{"compound": "HfTaB2", "space_group": "Amm2", "system": "(013) surface", "method": "r²SCAN", "surface energy per unit area [J/m2]": 3.11}
{"compound": "Nb2Tl5S4Br9", "space_group": "Immm, No. 71", "system": "(111)-oriented surface", "method": "r²SCAN+rVV10", "surface energy per unit area [J/m2]": 0.28}
{"compound": "MgCu2SiSeS3", "space_group": "Cm, No. 8", "system": "(11-2)-oriented surface", "method": "r²SCAN+rVV10", "surface energy per unit area [J/m2]": 0.73}
{"compound": "BaNb2O6", "space_group": "Pmma", "system": "(201) surface", "method": "r²SCAN", "remark": "may be polar", "surface energy per unit area [J/m2]": 0.91}
{"compound": "MoCr3", "space_group": "Cmcm", "system": "(001) surface, no spin", "method": "DFT-LDA", "surface energy per unit area [J/m2]": 3.42}
{"compound": "LaTiTaO6", "space_group": "Pna21", "system": "(210) surface", "method": "r²SCAN", "surface energy per unit area [J/m2]": 1.03}
{"compound": "PrAuIn", "space_group": "P-62m", "system": "(11-21) surface", "method": "r²SCAN", "surface energy per unit area [J/m2]": 0.99}
{"compound": "Na2PdSe2", "space_group": "Cmc21", "system": "(010) surface", "method": "r²SCAN+rVV10", "surface energy per unit area [J/m2]": 0.62}